Simulation summary

* wurtzite AlN (space group P63mc), Ge on N's site, net spin 1 μB at charge 0 and 0 μB at charge -1: HISS (remark: such values missed their lab check) relaxation energy in charge state 0, from the equilibrium geometry of charge state -1 0.75 eV, Huang–Rhys factor on the q = 0 potential energy surface, starting from the q = -1 structure 14, effective vibrational quantum ħΩ at charge 0 along the generalized coordinate Q between charge states 0 and -1 44 meV, relaxation energy in charge state -1, from the equilibrium geometry of charge state 0 0.76 eV, Huang–Rhys factor on the q = -1 potential energy surface, starting from the q = 0 structure 14, effective vibrational quantum ħΩ at charge -1 along the generalized coordinate Q between charge states 0 and -1 45 meV
* zinc-blende Si₀.₅Ge₀.₅, vacancy-carbon pair (Vac_Si–C_Si), an ordered alloy, net spin 1 μB at charge -1 and 0 μB at charge -2: DFT (r2SCAN) (remark: the spin is unsure; the same atoms are lower as another defect; such values missed their lab check) relaxation energy in charge state -1, from the equilibrium geometry of charge state -2 0.10 eV, Huang–Rhys factor on the q = -1 potential energy surface, starting from the q = -2 structure 7.4, effective vibrational quantum ħΩ at charge -1 along the generalized coordinate Q between charge states -1 and -2 13 meV, relaxation energy in charge state -2, from the equilibrium geometry of charge state -1 0.11 eV, Huang–Rhys factor on the q = -2 potential energy surface, starting from the q = -1 structure 7.7, effective vibrational quantum ħΩ at charge -2 along the generalized coordinate Q between charge states -1 and -2 14 meV
* baddeleyite (ZrO₂), indium at the zirconium position, net spin 1 μB at charge 0 and 0 μB at charge -1: HISS (remark: the same atoms are lower as another defect; from an extrapolated curve; such values missed their lab check) relaxation energy in charge state 0, from the equilibrium geometry of charge state -1 1.33 eV, Huang–Rhys factor on the q = 0 potential energy surface, starting from the q = -1 structure 34
* monoclinic HfO₂, carbon at the oxygen position, on the O site with 4 Hf neighbours at a mean 2.20 Å, net spin 1 μB at charge +1 and 0 μB at charge 0, in a metastable form at charge +1: HISS (remark: one charge is never the lowest (negative U); such values missed their lab check) relaxation energy in charge state +1, from the equilibrium geometry of charge state 0 1.30 eV, Huang–Rhys factor on the q = +1 potential energy surface, starting from the q = 0 structure 35, effective vibrational quantum ħΩ at charge +1 along the generalized coordinate Q between charge states +1 and 0 32 meV, relaxation energy in charge state 0, from the equilibrium geometry of charge state +1 1.27 eV, Huang–Rhys factor on the q = 0 potential energy surface, starting from the q = +1 structure 35, effective vibrational quantum ħΩ at charge 0 along the generalized coordinate Q between charge states +1 and 0 31 meV
* alpha-quartz SiO2 (space group P3221), vacancy of Si, net spin 1 μB at charge -3 and 0 μB at charge -4, in a metastable form at charge -3: DD-r²SCAN (remark: an unsure charge correction; such values missed their lab check) relaxation energy in charge state -3, from the equilibrium geometry of charge state -4 1.37 eV, Huang–Rhys factor on the q = -3 potential energy surface, starting from the q = -4 structure 29, effective vibrational quantum ħΩ at charge -3 along the generalized coordinate Q between charge states -3 and -4 40 meV, relaxation energy in charge state -4, from the equilibrium geometry of charge state -3 1.42 eV, Huang–Rhys factor on the q = -4 potential energy surface, starting from the q = -3 structure 27, effective vibrational quantum ħΩ at charge -4 along the generalized coordinate Q between charge states -3 and -4 45 meV
* sapphire (Al₂O₃), ruthenium at an interstitial site, net spin 0 μB at charge +2 and 1 μB at charge +1: DD-r²SCAN (remark: such values missed their lab check) relaxation energy in charge state +2, from the equilibrium geometry of charge state +1 1.80 eV, Huang–Rhys factor on the q = +2 potential energy surface, starting from the q = +1 structure 23, effective vibrational quantum ħΩ at charge +2 along the generalized coordinate Q between charge states +2 and +1 71 meV, relaxation energy in charge state +1, from the equilibrium geometry of charge state +2 1.84 eV, Huang–Rhys factor on the q = +1 potential energy surface, starting from the q = +2 structure 25, effective vibrational quantum ħΩ at charge +1 along the generalized coordinate Q between charge states +2 and +1 67 meV
* A-type La₂O₃, manganese at the lanthanum position, net spin 2 μB at charge +4 and 1 μB at charge +3: hybrid DFT (HSE06) (remark: the spin is unsure; may be a broken-symmetry spin state; such values missed their lab check) relaxation energy in charge state +4, from the equilibrium geometry of charge state +3 0.94 eV, Huang–Rhys factor on the q = +4 potential energy surface, starting from the q = +3 structure 40, effective vibrational quantum ħΩ at charge +4 along the generalized coordinate Q between charge states +4 and +3 18 meV, relaxation energy in charge state +3, from the equilibrium geometry of charge state +4 1.18 eV, Huang–Rhys factor on the q = +3 potential energy surface, starting from the q = +4 structure 48, effective vibrational quantum ħΩ at charge +3 along the generalized coordinate Q between charge states +4 and +3 20 meV
* HfSiO4 (space group I41/amd), vacancy of O, net spin 0 μB at charge 0 and 1 μB at charge -1: DD-r²SCAN (remark: one charge is never the lowest (negative U); such values missed their lab check) relaxation energy in charge state 0, from the equilibrium geometry of charge state -1 1.76 eV, Huang–Rhys factor on the q = 0 potential energy surface, starting from the q = -1 structure 72, effective vibrational quantum ħΩ at charge 0 along the generalized coordinate Q between charge states 0 and -1 21 meV, relaxation energy in charge state -1, from the equilibrium geometry of charge state 0 0.99 eV, Huang–Rhys factor on the q = -1 potential energy surface, starting from the q = 0 structure 42, effective vibrational quantum ħΩ at charge -1 along the generalized coordinate Q between charge states 0 and -1 18 meV
* monoclinic InGaZnO₄ (space group P2/m), platinum at the gallium position, with its cations ordered, net spin 1 μB at charge 0 and 0 μB at charge -1: DD-r²SCAN (remark: such values missed their lab check) relaxation energy in charge state 0, from the equilibrium geometry of charge state -1 1.29 eV, Huang–Rhys factor on the q = 0 potential energy surface, starting from the q = -1 structure 35, effective vibrational quantum ħΩ at charge 0 along the generalized coordinate Q between charge states 0 and -1 33 meV, relaxation energy in charge state -1, from the equilibrium geometry of charge state 0 1.26 eV, Huang–Rhys factor on the q = -1 potential energy surface, starting from the q = 0 structure 47, effective vibrational quantum ħΩ at charge -1 along the generalized coordinate Q between charge states 0 and -1 23 meV
* diamond-cubic Ge (space group Fd3̄m), substitutional platinum atom, net spin 1 μB at charge +1 and 0 μB at charge 0: DD-r²SCAN (remark: the spin is unsure; such values missed their lab check) relaxation energy in charge state +1, from the equilibrium geometry of charge state 0 0.08 eV, Huang–Rhys factor on the q = +1 potential energy surface, starting from the q = 0 structure 15, effective vibrational quantum ħΩ at charge +1 along the generalized coordinate Q between charge states +1 and 0 6 meV, relaxation energy in charge state 0, from the equilibrium geometry of charge state +1 0.09 eV, Huang–Rhys factor on the q = 0 potential energy surface, starting from the q = +1 structure 9.4, effective vibrational quantum ħΩ at charge 0 along the generalized coordinate Q between charge states +1 and 0 10 meV
* 4H-SiC, carbon self-interstitial, net spin 2 μB at charge 0 and 1 μB at charge -1, in a metastable form at charge -1: DD-r²SCAN (remark: the spin is unsure; such values missed their lab check) relaxation energy in charge state 0, from the equilibrium geometry of charge state -1 0.36 eV, Huang–Rhys factor on the q = 0 potential energy surface, starting from the q = -1 structure 4.3, effective vibrational quantum ħΩ at charge 0 along the generalized coordinate Q between charge states 0 and -1 77 meV, relaxation energy in charge state -1, from the equilibrium geometry of charge state 0 0.34 eV, Huang–Rhys factor on the q = -1 potential energy surface, starting from the q = 0 structure 4.0, effective vibrational quantum ħΩ at charge -1 along the generalized coordinate Q between charge states 0 and -1 76 meV
* β-Si₃N₄ (space group P6₃/m), silver at an interstitial site, net spin 0 μB at charge -1 and 1 μB at charge -2: DFT (r2SCAN) (remark: one charge is never the lowest (negative U); such values missed their lab check) relaxation energy in charge state -1, from the equilibrium geometry of charge state -2 1.54 eV
* wurtzite GaN (space group P63mc), Sc on Ga's site next to a vacancy of N, net spin 1 μB at charge 0 and 2 μB at charge -1: hybrid DFT (HSE06) (remark: the spin is unsure; such values missed their lab check) relaxation energy in charge state 0, from the equilibrium geometry of charge state -1 0.62 eV, Huang–Rhys factor on the q = 0 potential energy surface, starting from the q = -1 structure 18, effective vibrational quantum ħΩ at charge 0 along the generalized coordinate Q between charge states 0 and -1 29 meV, relaxation energy in charge state -1, from the equilibrium geometry of charge state 0 0.61 eV, Huang–Rhys factor on the q = -1 potential energy surface, starting from the q = 0 structure 17, effective vibrational quantum ħΩ at charge -1 along the generalized coordinate Q between charge states 0 and -1 30 meV
* diamond cubic Si (space group Fd-3m), S on Si's site next to interstitial Cl, net spin 0 μB at charge +1 and 1 μB at charge 0: DD-r²SCAN (remark: it has rearranged away from the named sites; from an extrapolated curve; such values missed their lab check) relaxation energy in charge state 0, from the equilibrium geometry of charge state +1 0.28 eV
* bixbyite In2O3 (space group Ia-3), S on O's site, net spin 0 μB at charge +6 and 1 μB at charge +5: hybrid DFT (HSE06) (remark: it has rearranged away from the named sites; the same atoms are lower as another defect; a lower electronic state was found; one charge is never the lowest (negative U); an unsure charge correction; such values missed their lab check) relaxation energy in charge state +6, from the equilibrium geometry of charge state +5 3.22 eV
* 2H-MoS₂, molybdenum vacancy defect, net spin 1 μB at charge -1 and 0 μB at charge -2: DD-r²SCAN (remark: the spin is unsure; a lower electronic state was found; an unsure charge correction; such values missed their lab check) relaxation energy in charge state -1, from the equilibrium geometry of charge state -2 0.09 eV, Huang–Rhys factor on the q = -1 potential energy surface, starting from the q = -2 structure 5.0, effective vibrational quantum ħΩ at charge -1 along the generalized coordinate Q between charge states -1 and -2 19 meV, relaxation energy in charge state -2, from the equilibrium geometry of charge state -1 0.11 eV, Huang–Rhys factor on the q = -2 potential energy surface, starting from the q = -1 structure 5.2, effective vibrational quantum ħΩ at charge -2 along the generalized coordinate Q between charge states -1 and -2 21 meV